Simulation summary

crystal	system	functional	remark	result
reaction Pt(CH3)2(CO)2* → Pt(CH3)(CO)2* + CH3* on Si-terminated PtSi(011) (axes b < a < c) precovered with 3.8 N(CH3)2 per nm²	A = 1.58 nm²	RPBE//rev-vdW-DF2	-	apparent activation barrier, referenced to the gas-phase reactant 1.97 eV; difference in gas-referenced transition-state energy between the covered and clean surfaces (covered − clean) 1.72 eV
cleavage of HCOOH* into HCOO* and H* on the (101̄5) face of ruthenium predosed with 1.2 chd per square nanometre	1.69 nm² cell, chd: 1,3-cyclohexadiene	RPBE//rev-vdW-DF2	any barrier to entering the layer is left out	apparent activation barrier, referenced to the gas-phase reactant -0.16 eV
reaction Rh(C2H4)2(acac)* → Rh(C2H4)(acac)* + C2H4* on Rh(111) precovered with 23.5 B per nm²	1.57 nm² cell, acac: acetylacetonate	optB88-vdW//rev-vdW-DF2	the same calculation in rev-vdW-DF2 missed its lab check on clean surfaces' barriers; the layer has a lower arrangement that the search missed; the surface itself rearranges; the search may have missed a lower arrangement of the layer	apparent activation barrier, referenced to the gas-phase reactant -1.73 eV
elementary step CH₃CH₂I* → CH₃CHI* + H* on F-covered Ir(111) with 11.6 preadsorbed F atoms per nm²	A = 1.03 nm²	optB88-vdW//rev-vdW-DF2	the same calculation in rev-vdW-DF2 missed its lab check on clean surfaces' barriers; any barrier to entering the layer is left out	apparent activation barrier, referenced to the gas-phase reactant -1.61 eV
surface reaction Si₂Cl₆* → SiCl₂SiCl₃* + Cl* on silicon-terminated NiSi₂(111) precovered with 5.2 CH₂CHCH₂/nm²	A = 1.15 nm²	optB88-vdW//rev-vdW-DF2	the same calculation in rev-vdW-DF2 missed its lab check on clean surfaces' barriers; the layer has a lower arrangement that the search missed; the surface itself rearranges; the search may have missed a lower arrangement of the layer; the barrier may be too low, as DFT didn't follow the whole path	apparent activation barrier, referenced to the gas-phase reactant 1.26 eV
surface reaction CH₃CH₂I_ads → CH₃CHI_ads + H_ads on Mo(110) with 1.7 × 10¹⁴ cm⁻² of preadsorbed C₆H₆	A = 1.75 nm²	RPBE//rev-vdW-DF2	any barrier to entering the layer is left out; only an estimate, as no saddle converged; a reactant or product has no intact minimum; further bonds break past the saddle	apparent activation barrier, referenced to the gas-phase reactant 0.44 eV
the reaction SiH3Cl* → SiH3* + Cl* on Si-terminated NbSi2(10-12) precovered with 16.3 F per nm²	1.53 nm² cell	rev-vdW-DF2	this method missed its lab check on clean surfaces' barriers; the layer has a lower arrangement that the search missed; the barrier may be too high, as the path starts above the reactants' lowest state; the saddle has no imaginary mode on a rigid slab; the surface itself rearranges; the layer rearranges into a higher form than its reference, and a lower one may exist; may include a further rebuilding of the surface	apparent activation barrier, referenced to the gas-phase reactant 3.14 eV
elementary step CoH(PF₃)₄* → CoH(PF₃)₃* + PF₃* over the Co/Si termination of CoSi(100) after deposition of 20.5 Co atoms per nm²	A = 1.56 nm²	optB88-vdW//rev-vdW-DF2	the same calculation in rev-vdW-DF2 missed its lab check on clean surfaces' barriers; the path may rise further; only an estimate, as no saddle converged; further bonds break past the saddle	apparent activation barrier, referenced to the gas-phase reactant -0.66 eV
reaction Ru(Me-amd)2(CO)2* → Ru(CH3NC(CH3)NCH2)(Me-amd)(CO)2* + H* on Al-terminated RuAl(100) precovered with 22.3 Ru per nm²	1.61 nm² cell, Me-amd: N,N'-dimethylacetamidinate	r²SCAN+rVV10//rev-vdW-DF2	the same calculation in rev-vdW-DF2 missed its lab check on clean surfaces' barriers; may include the slab's own magnetism; the search may have missed a lower arrangement of the layer	apparent activation barrier, referenced to the gas-phase reactant -6.39 eV
the reaction Co(tmeda)Cl2* → Co(CH3N(CH3)CH2CHN(CH3)CH3)Cl2* + H* on Co(0001)	tmeda: tetramethylethylenediamine	RPBE//rev-vdW-DF2	the barrier may be far too high, as the path may not begin at the reactant's lowest pose; it probably has a faster way to split; further bonds break past the saddle	apparent activation barrier, referenced to the gas-phase reactant 2.60 eV
the reaction Co(CH2CHCH2)(CO)3* → Co(CH2CHCH)(CO)3* + H* on Si-terminated CoSi2(111) precovered with 2.7 N(CH3)2 per nm²	1.49 nm² cell	r²SCAN+rVV10//rev-vdW-DF2	the same calculation in rev-vdW-DF2 missed its lab check on clean surfaces' barriers; any barrier to entering the layer is left out	apparent activation barrier, referenced to the gas-phase reactant -0.62 eV
elimination of the cyclopentadienyl ligand from surface-bound Al(N(CH₃)₂)2(cyclopentadienyl), leaving Al(N(CH₃)₂)2* and cyclopentadienyl* on the Al-terminated (101̄1) face of Ni₂Al₃	-	optB88-vdW//rev-vdW-DF2	the same calculation in rev-vdW-DF2 missed its lab check	apparent activation barrier, referenced to the gas-phase reactant -2.78 eV
SiH₂I₂* → SiHI₂* + H* on F-precovered, Si-terminated tetragonal MoSi₂(112) (14.5 F/nm²)	A = 1.24 nm²	rev-vdW-DF2	this method missed its lab check on clean surfaces' barriers; the layer has a lower arrangement that the search missed; the surface itself rearranges; the layer rearranges into a higher form than its reference, and a lower one may exist; may include a further rebuilding of the surface	apparent activation barrier, referenced to the gas-phase reactant 0.86 eV
SiHBr₃* → SiHBr₂* + Br* on the Si-terminated Mo₅Si₃(110) surface	-	RPBE//rev-vdW-DF2	-	apparent activation barrier, referenced to the gas-phase reactant 0.79 eV
the reaction TiCpCl3* → Ti(cyclo[CCHCHCHCH])Cl3* + H* on Al-terminated Al3Ti(110) precovered with 2.9 CH3CH(CH2)CH3 per nm²	1.4 nm² cell	rev-vdW-DF2	this method missed its lab check on clean surfaces' barriers; the layer rearranges into a higher form than its reference, and a lower one may exist; the search may have missed a lower arrangement of the layer; any barrier to entering the layer is left out	apparent activation barrier, referenced to the gas-phase reactant 0.24 eV
reaction AlH(CH3)2* → Al(CH3)2* + H* on Al-terminated θ-CuAl2(001) precovered with 2.2 hfac per nm²	1.83 nm² cell, hfac: hexafluoroacetylacetonate	r²SCAN+rVV10//rev-vdW-DF2	the same calculation in rev-vdW-DF2 missed its lab check on clean surfaces' barriers; the layer has a lower arrangement that the search missed; counts from the reactant's rearranged layer; the search may have missed a lower arrangement of the layer	apparent activation barrier, referenced to the gas-phase reactant -1.16 eV